Q: What does BEEF-vdW on rev-vdW-DF2 geometries give for an ordered monolayer of the carboxylic acid C7H5F9O2 (R-COOH → RCOO* + ½ H2, R = 1H,1H,2H,2H-perfluorohexyl) on clean Ru(0001) single-crystal surface (2.65 molecules per nm², 1 per cell) (remark: this kind of calculation missed its lab check; such changes were mostly too negative)?
A: The coating-induced work function change is -0.65 eV.

Q: What does optB88-vdW on rev-vdW-DF2 geometries give for an ordered monolayer of the amine C12H27N (R-NH2 → RNH2*, R = dodecyl) on clean (100) facet of MgO (3.79 molecules per nm², 1 per cell) (remark: this kind of calculation missed its lab check; such changes were mostly too negative)?
A: The work function shift relative to the uncoated surface, from the vacuum potential step in the absence of band bending is -1.33 eV.

Task: estimate the rev-vdW-DF2 result for an ordered monolayer of the phosphonic acid C11H23O3P (R-PO(OH)2 → RPO3H* + ½ H2, R = undec-10-enyl) on clean Cu(100) single-crystal surface (5.26 molecules per nm², 2 per cell) (remark: this kind of calculation missed its lab check; such changes were mostly too negative; a proton has passed between the heads, so the equation gives their average form).
Answer: coating-induced work function change -0.56 eV

Q: What does optB88-vdW on rev-vdW-DF2 geometries give for an ordered monolayer of the sulfonic acid C4H10O3S (R-SO3H → RSO3* + ½ H2, R = butyl) on clean Ag(111) single-crystal surface (4.63 molecules per nm², 1 per cell) (remark: this kind of calculation missed its lab check; such changes were mostly too negative; noisy by about 0.05 eV)?
A: The coating-induced work function change is -1.13 eV.

Q: What does r²SCAN+rVV10 on rev-vdW-DF2 geometries give for an ordered monolayer of the carboxylic acid C12H25NO2 (R-COOH → RCOO* + H*, R = 11-aminoundecyl, H* on a surface anion) on unpassivated (10-10) face of wurtzite ZnO (2.98 molecules per nm², 1 per cell) (remark: this kind of calculation missed its lab check; such changes were mostly too negative)?
A: The work function shift relative to the uncoated surface, from the vacuum potential step in the absence of band bending is -0.42 eV.

Q: What does BEEF-vdW on rev-vdW-DF2 geometries give for an ordered monolayer of the silanetriol C8H20O3Si (O-H* + R-Si(OH)3 → O-Si(OH)2R* + H2O, R = octyl) on Si(111), with one OH on each top Si atom (3.13 molecules per nm², 2 per cell) (remark: this kind of calculation missed its lab check; such changes were mostly too negative; the silanes aren't cross-linked)?
A: The work function shift relative to the uncoated surface, from the vacuum potential step in the absence of band bending is 0.25 eV.

Q: What does rev-vdW-DF2 give for an ordered monolayer of the carboxylic acid C11H5F17O2 (R-COOH → RCOO* + ½ H2, R = 1H,1H,2H,2H-perfluorodecyl) on bare Mo(110) (3.58 molecules per nm², 1 per cell) (remark: this kind of calculation missed its lab check; such changes were mostly too negative; a carboxylate has bent over, and binds through its carbon too)?
A: The coating-induced work function change is 0.82 eV.

Q: What does BEEF-vdW on rev-vdW-DF2 geometries give for an ordered monolayer of the carboxylic acid C11H5F17O2 (R-COOH → RCOO* + ½ H2, R = 1H,1H,2H,2H-perfluorodecyl) on clean Pd(111) single-crystal surface (3.05 molecules per nm², 1 per cell) (remark: this kind of calculation missed its lab check; r2SCAN+rVV10's magnetism here may be an artefact; such changes were mostly too negative)?
A: The coating-induced work function change is 0.78 eV.

Q: What does optB88-vdW on rev-vdW-DF2 geometries give for an ordered monolayer of the amine C10H6F17N (R-NH2 → RNH2*, R = 1H,1H,2H,2H-perfluorodecyl) on clean Ta(110) single-crystal surface (3.26 molecules per nm², 1 per cell) (remark: this kind of calculation missed its lab check; such changes were mostly too negative; noisy by about 0.05 eV)?
A: The coating-induced work function change is -1.25 eV.

Task: estimate the r²SCAN+rVV10 on rev-vdW-DF2 geometries result for an ordered monolayer of the amine C8H19N (R-NH2 → RNH2*, R = octyl) on bare WC(0001), ending in W (3.9 molecules per nm², 2 per cell) (remark: this kind of calculation missed its lab check; such changes were mostly too negative).
Answer: coating-induced work function change -2.67 eV

Task: estimate the r²SCAN+rVV10 on rev-vdW-DF2 geometries result for an ordered monolayer of the alkene C8H8 (C-H* + R-CH=CH2 → C-CH2CH2R*, R = phenyl) on diamond(111) with each outermost C atom bearing one H (5.21 molecules per nm², 2 per cell) (remark: this kind of calculation missed its lab check; such changes were mostly too negative).
Answer: work function shift relative to the uncoated surface, from the vacuum potential step in the absence of band bending -0.26 eV

Q: What does rev-vdW-DF2 give for an ordered monolayer of the carboxylic acid C13H26O2 (R-COOH → RCOO* + H*, R = dodecyl, H* on a surface anion) on clean rutile TiO2(110) slab (2.61 molecules per nm², 1 per cell) (remark: this kind of calculation missed its lab check; sensitive to the slab's thickness; such changes were mostly too negative)?
A: The work function shift relative to the uncoated surface, from the vacuum potential step in the absence of band bending is -1.47 eV.

Task: estimate the optB88-vdW on rev-vdW-DF2 geometries result for an ordered monolayer of the sulfonic acid C12H26O3S (R-SO3H → RSO3* + H*, R = dodecyl, H* on a surface anion) on clean (10-10) facet of GaN (2.43 molecules per nm², 2 per cell) (remark: this kind of calculation missed its lab check; such changes were mostly too negative).
Answer: work function shift relative to the uncoated surface, from the vacuum potential step in the absence of band bending -0.47 eV

Task: estimate the rev-vdW-DF2 result for an ordered monolayer of the phosphonic acid C8H19O3P (R-PO(OH)2 → RPO3H* + H*, R = octyl, H* on a surface anion) on clean rutile SnO2(110) slab (4.66 molecules per nm², 2 per cell) (remark: this kind of calculation missed its lab check; sensitive to the slab's thickness; such changes were mostly too negative; not every molecule is bonded to the surface; a proton has passed between the heads, so the equation gives their average form).
Answer: work function shift relative to the uncoated surface, from the vacuum potential step in the absence of band bending -1.59 eV

Q: What does r²SCAN+rVV10 on rev-vdW-DF2 geometries give for an ordered monolayer of the phosphonic acid C11H26NO3P (R-PO(OH)2 → RPO3H* + ½ H2, R = 11-aminoundecyl) on clean Pt(111) single-crystal surface (3.75 molecules per nm², 1 per cell) (remark: this kind of calculation missed its lab check; such changes were mostly too negative)?
A: The coating-induced work function change is -2.37 eV.

Task: estimate the BEEF-vdW on rev-vdW-DF2 geometries result for an ordered monolayer of the carboxylic acid C9H18O2 (R-COOH → RCOO* + H*, R = octyl, H* on a surface anion) on clean (110) facet of RuO2 (3.4 molecules per nm², 2 per cell) (remark: this kind of calculation missed its lab check; r2SCAN+rVV10's magnetism here may be an artefact; such changes were mostly too negative; without spin, though the layer may be magnetic).
Answer: coating-induced work function change -0.73 eV

Q: What does rev-vdW-DF2 give for an ordered monolayer of the thiol C18H38S (R-SH → RS* + H*, R = octadecyl, H* on a surface anion) on bare Ga2O3(010) in its β phase (1.46 molecules per nm², 1 per cell) (remark: this kind of calculation missed its lab check; such changes were mostly too negative; includes a rearrangement of the surface)?
A: The work function shift relative to the uncoated surface, from the vacuum potential step in the absence of band bending is -0.10 eV.

Task: estimate the BEEF-vdW on rev-vdW-DF2 geometries result for an ordered monolayer of the sulfonic acid C8H18O3S (R-SO3H → RSO3* + H*, R = octyl, H* on a surface anion) on bare tetragonal SrTiO3(001), SrO-ended (2.2 molecules per nm², 2 per cell) (remark: this kind of calculation missed its lab check; such changes were mostly too negative).
Answer: work function shift relative to the uncoated surface, from the vacuum potential step in the absence of band bending 1.31 eV

Task: estimate the optB88-vdW on rev-vdW-DF2 geometries result for an ordered monolayer of the phosphonic acid C10H6F17O3P (R-PO(OH)2 → RPO3H* + ½ H2, R = 1H,1H,2H,2H-perfluorodecyl) on clean Co(0001) single-crystal surface (2.72 molecules per nm², 1 per cell) (remark: this kind of calculation missed its lab check; such changes were mostly too negative; noisy by about 0.05 eV).
Answer: coating-induced work function change -0.76 eV

Q: What does optB88-vdW on rev-vdW-DF2 geometries give for an ordered monolayer of the thiol C2H6S (R-SH → RS* + H*, R = ethyl, H* on a surface anion) on clean (10-10) facet of AlN (3.24 molecules per nm², 1 per cell) (remark: this kind of calculation missed its lab check; such changes were mostly too negative)?
A: The work function shift relative to the uncoated surface, from the vacuum potential step in the absence of band bending is -0.88 eV.

Task: estimate the optB88-vdW on rev-vdW-DF2 geometries result for an ordered monolayer of the carboxylic acid C3H6O2 (R-COOH → RCOO* + ½ H2, R = ethyl) on clean Au(111) single-crystal surface (4.58 molecules per nm², 1 per cell) (remark: this kind of calculation missed its lab check; such changes were mostly too negative; noisy by about 0.05 eV; without the herringbone reconstruction).
Answer: coating-induced work function change -0.83 eV

Q: What does optB88-vdW on rev-vdW-DF2 geometries give for an ordered monolayer of the thiol C8H18S (R-SH → RS* + ½ H2, R = octyl) on bare CoSi2(111), ending in a Si-Co-Si trilayer (3.28 molecules per nm², 2 per cell) (remark: this kind of calculation missed its lab check; such changes were mostly too negative; noisy by about 0.05 eV)?
A: The coating-induced work function change is -1.55 eV.

Q: What does BEEF-vdW on rev-vdW-DF2 geometries give for an ordered monolayer of the sulfonic acid C18H38O3S (R-SO3H → RSO3* + ½ H2, R = octadecyl) on bare Al(111) (4.15 molecules per nm², 2 per cell) (remark: this kind of calculation missed its lab check; such changes were mostly too negative; a thicker slab binds a little more weakly)?
A: The coating-induced work function change is -0.97 eV.

Task: estimate the optB88-vdW on rev-vdW-DF2 geometries result for an ordered monolayer of the alcohol C8H18O (R-OH → RO* + ½ H2, R = octyl) on clean (110) facet of RuAl (3.19 molecules per nm², 2 per cell) (remark: this kind of calculation missed its lab check; r2SCAN+rVV10's magnetism here may be an artefact; such changes were mostly too negative; noisy by about 0.05 eV).
Answer: coating-induced work function change -1.51 eV

Q: What does optB88-vdW on rev-vdW-DF2 geometries give for an ordered monolayer of the thiol C11H24S (R-SH → RS* + ½ H2, R = undecyl) on clean Rh(111) single-crystal surface (5.36 molecules per nm², 1 per cell) (remark: this kind of calculation missed its lab check; such changes were mostly too negative; noisy by about 0.05 eV)?
A: The coating-induced work function change is -1.97 eV.

Q: What does optB88-vdW on rev-vdW-DF2 geometries give for an ordered monolayer of the thiol C4H10S (R-SH → RS* + H*, R = butyl, H* on a surface anion) on clean rutile GeO2(110) slab (3.74 molecules per nm², 2 per cell) (remark: this kind of calculation missed its lab check; sensitive to the slab's thickness; such changes were mostly too negative)?
A: The work function shift relative to the uncoated surface, from the vacuum potential step in the absence of band bending is -1.89 eV.

Task: estimate the BEEF-vdW on rev-vdW-DF2 geometries result for an ordered monolayer of the phosphonic acid C11H26NO3P (R-PO(OH)2 → RPO3H* + ½ H2, R = 11-aminoundecyl) on clean (110) facet of NiAl (4.33 molecules per nm², 1 per cell) (remark: this kind of calculation missed its lab check; such changes were mostly too negative).
Answer: coating-induced work function change -2.79 eV

Task: estimate the r²SCAN+rVV10 on rev-vdW-DF2 geometries result for an ordered monolayer of the phosphonic acid C6H2F5O3P (R-PO(OH)2 → RPO3H* + ½ H2, R = pentafluorophenyl) on clean Ir(111) single-crystal surface (3.93 molecules per nm², 2 per cell) (remark: this kind of calculation missed its lab check; such changes were mostly too negative).
Answer: coating-induced work function change -0.84 eV

Task: estimate the r²SCAN+rVV10 on rev-vdW-DF2 geometries result for an ordered monolayer of the phosphonic acid C12H27O3P (R-PO(OH)2 → RPO3H* + H*, R = dodecyl, H* on a surface anion) on clean monoclinic ZrO2(001) (3.73 molecules per nm², 1 per cell) (remark: this kind of calculation missed its lab check; such changes were mostly too negative; the surface may rebuild to a lower form; includes a rearrangement of the surface).
Answer: work function shift relative to the uncoated surface, from the vacuum potential step in the absence of band bending -1.27 eV

Q: What does rev-vdW-DF2 give for an ordered monolayer of the silanetriol C10H7F17O3Si (O-H* + R-Si(OH)3 → O-Si(OH)2R* + H2O, R = 1H,1H,2H,2H-perfluorodecyl) on 4H-SiC(0001), with one OH on each top Si atom (2.44 molecules per nm², 1 per cell) (remark: this kind of calculation missed its lab check; on the hexagonally stacked one of this polytype's two terraces; such changes were mostly too negative; the silanes aren't cross-linked; the uncoated slab has two close forms, which differ in work function)?
A: The work function shift relative to the uncoated surface, from the vacuum potential step in the absence of band bending is 0.29 eV.

Q: What does r²SCAN+rVV10 on rev-vdW-DF2 geometries give for an ordered monolayer of the thiol C18H38S (R-SH → RS* + ½ H2, R = octadecyl) on clean Ni(111) single-crystal surface (4.81 molecules per nm², 1 per cell) (remark: this kind of calculation missed its lab check; such changes were mostly too negative)?
A: The coating-induced work function change is -1.77 eV.

Task: estimate the optB88-vdW on rev-vdW-DF2 geometries result for an ordered monolayer of the thiol C10H5F17S (R-SH → RS* + H*, R = 1H,1H,2H,2H-perfluorodecyl, H* on a surface anion) on bare hex-La2O3(0001) (2.49 molecules per nm², 1 per cell) (remark: this kind of calculation missed its lab check; such changes were mostly too negative; includes a rearrangement of the surface).
Answer: work function shift relative to the uncoated surface, from the vacuum potential step in the absence of band bending 0.00 eV